With HSE06 on r2SCAN+rVV10 geometries, we obtain for monoclinic P21/c Hf₀.₅Zr₀.₅O₂ co-doped with Al (12.5%) and Mo (6.25%) on the cation sublattice (stress-free, Hf₁₃Zr₁₃Al₄Mo₂O₆₄ SQS supercell, one configuration) (remark: not checked against measurements) an energy difference from the polar Pca2_1 phase, E − E(Pca2_1) of -73.2 meV per formula unit. With r2SCAN+rVV10, we obtain for the band of the antisymmetric C-H stretch of CH3 bonded to three Mo (the lower in wavenumber of 2 such; one mode per cell) at the reacting site after the step NMe2* → NMe* + CH3* (earlier: NMe2 is adsorbed alone) on clean Mo(110) (simulation cell of 1.1 nm²) (remark: such values missed their lab check in r2SCAN+rVV10; the product may have lower forms) a harmonic frequency ω of 2773 cm-1, a Morse-estimated fundamental ν01 of 2619 cm-1 and a harmonic wavenumber after deuteration (H → D) of 2045 cm-1. With ωB97M-V/SMD//B3LYP-D4, we obtain for the aqueous cleavage of the Si-O bond of Si(OSiH3)(OH)2-OSiH3 (a cluster model of SiO2) by F⁻ (1 further explicit water, etchant at 1 mol/L, associative path) (remark: this method missed its lab check; with so few waters the separated reactants lie too high, so the etchant seems too reactive) a Gibbs free energy of the reactant complex relative to the separated reactants at 25 °C of -16.9 kJ/mol, a G(TS1) − G(separated reactants) for Si–F formation at 25 °C of 2.2 kJ/mol, a Gibbs free energy of the intermediate (adduct) relative to the separated reactants at 25 °C of -16.9 kJ/mol, a Gibbs free energy of TS2 (Si–O bond cleavage) relative to the separated reactants at 25 °C of 28.8 kJ/mol and a Gibbs free energy of the product complex relative to the separated reactants at 25 °C of 2.3 kJ/mol. Calculations on non-polar orthorhombic (Pbcn) Hf0.5Zr0.5O2 with Se on 3.12% of the anion sites (stress-free, Hf₁₆Zr₁₆O₆₂Se₂ SQS supercell, one configuration) with DFT (PBEsol) (remark: not checked against measurements) yield an energy difference from the polar Pca2_1 phase, E − E(Pca2_1) of 39.6 meV per formula unit. With rev-vdW-DF2, we obtain for CH3CH(CH2)CH3 adsorbed on Al-terminated θ-CuAl2(001) precovered with 2.7 (Cp) per nm² (1.83 nm² cell) (remark: the layer rearranges into a higher form than its reference, and a lower one may exist) a net charge of the adsorbed species by Bader analysis of -0.71 e, a work function change upon adsorption, ΔΦ of 0.13 eV and a highest harmonic vibrational frequency of the adsorbate of 2999 cm-1. With HSE06 on r2SCAN geometries, we obtain for interstitial Ag in amorphous Ta₂O₅ (lowest-energy site per supercell, averaged over supercells) (remark: not checked against measurements; a learned potential made the glass) a (2+/+) level relative to the valence band maximum of 1.02 eV. With r2SCAN meta-GGA, we obtain for cubic aluminum arsenide (AlAs) (space group F-43m, cubic) ([111] tensile test at a constant confining pressure of 8 GPa, other stresses relaxed, stress and strain measured from the hydrostatically compressed state) a lateral strain in the [1-10] direction at 15% elongation of -2.9 %, a lateral strain in the [1-10] direction at 17.5% elongation of -3.1 %, a lateral strain in the [1-10] direction at 20% elongation of -3.3 %, a lateral strain in the [1-10] direction at 22.5% elongation of -3.3 % and a lateral strain in the [1-10] direction at 25% elongation of -3.3 %. Calculations on a bismuth dopant on a zinc site in wurtzite zinc oxide (space group P6₃mc, hexagonal) (q = +2, S = 1/2, approximately C_3v symmetry) with HSE06 hybrid DFT yield a net spin magnetization summed over all Bi sites of 0.14 electrons, a net spin magnetization summed over all O sites of 0.82 electrons and a net spin magnetization summed over all Zn sites of 0.04 electrons. Calculations on the aqueous cleavage of the Ge-Ge bond of Ge(OH)2-Ge on an edge of a ten-atom cage cut from germanium and capped with H, as on a (100) face (a cluster model of germanium) by HF2⁻ (3 extra explicit H2O, [etchant] = 1 M, associative pathway) with ωB97M-V/SMD//B3LYP-D4 (remark: this method missed its lab check; the change with temperature is unreliable; ωB97M-V's barriers for Ge and SiGe are far above those from measured etch rates) yield a Gibbs energy of activation at 80 °C taken as the largest increase from the reactants or any preceding minimum of 127.0 kJ/mol and a log10 of the Eyring rate constant per bond (s⁻¹) at 80 °C and 1 M etchant of -5.9. With G0W0@ωB97X-D3(BJ)//ωB97X-D3(BJ), we obtain for gaseous PdF3 (name: palladium trifluoride) (remark: not checked against measurements) a binding energy of occupied level 13 counted down from the HOMO, degenerate levels counted once of 17.7 eV, a binding energy of occupied level 14 counted down from the HOMO, degenerate levels counted once of 18.1 eV, a binding energy of occupied level 15 counted down from the HOMO, degenerate levels counted once of 35.7 eV and a binding energy of occupied level 16 counted down from the HOMO, degenerate levels counted once of 36.5 eV. Calculations on Mg-substituted GaAlAs₂ (P-4m2, 6.25% of Ga atoms replaced, dopant density 6.8×10²⁰ cm⁻³) (periodically doped ordered alloy, neutral impurities, r2SCAN cell parameters from before doping, excluding SOC) with LAK on r2SCAN geometries (remark: not checked against measurements) yield a Fermi level depth below the valence band maximum (undoped host, rigid-band approximation, same hole concentration) of 0.185 eV and a rigid-band density of states at the Fermi level of the undoped host at the same hole concentration of 5.9e+21 per eV per cm³. With DFT (PBEsol), we obtain for the band of the antisymmetric C-H stretch of CH3 bonded to C (4 modes per cell) at the reacting site after the step O-H* + SiMe3(NEt2) → O-SiMe2(NEt2)* + CH4 on amorphous SiO₂ with a surface OH density of 4.1 nm⁻² (simulation cell of 1.5 nm²) (remark: not checked against measurements; one small patch, and a learned potential made the glass; the product may have lower forms; rough, from few k-points) an infrared intensity per cell, sum of the two in-plane polarizations of 72 km/mol. Calculations on the Ir(001)/P4mm-PbTiO₃(001)/Ir(001) junction in short circuit (16 cation layers, TiO₂ below, PbO above, fcc Ir lattice-matched to the film, abrupt interfaces, monodomain) with TASK on r2SCAN+rVV10 geometries (remark: not checked against measurements; carriers spilled into the film in r2SCAN+rVV10, so barriers and fields reflect a pinned band edge, not the interface) yield a change in mean electron barrier of both interfaces on polarization reversal (Pup − P_down) of 0.86 eV. Calculations on gaseous Ru(CH3)2Cl2 with ωB97M-V//ωB97X-D3(BJ) yield a spin-state splitting (singlet minus triplet) of 11.4 kJ/mol. With HSE06-D3//r2SCAN+rVV10, we obtain for aniline adsorbed on hydroxylated MgO(111), with 13.1 bridging OH per nm² (coverage 1.09 per nm², intact) (remark: not checked against measurements) an E_slab+ads − E_slab − E_ads,free of -0.71 eV. With HSE06 hybrid DFT, we obtain for Ge on In's site in InAl3As4 (space group P-43m) (an ordered alloy) (remark: not converged with the cell's size; a lower state may be missing; a charge may not be stable; this method missed its lab check) a (+/0) level relative to the valence band maximum of 1.83 eV, a (+/0) level's depth below the conduction band minimum of 0.32 eV, a (0/−) level relative to the valence band maximum of 2.06 eV and a (0/−) level's depth below the conduction band minimum of 0.09 eV.